Calculated properties

We ran r²SCAN+D3(BJ) on a 2D sheet of WSeTe (P6$_{3}$mc, No. 186) (2 layers) (remark: doubtful) and found that its E$_{vac}$ − E$_{CBM}$ is 4.67 eV. When a (10$\bar{1}$0)-oriented surface of TaMoN$_{2}$ (P$\bar{3}$m1, No. 164) (7.4 Å film) is calculated with DFT-PBEsol, the surface energy is 2.37 J m⁻².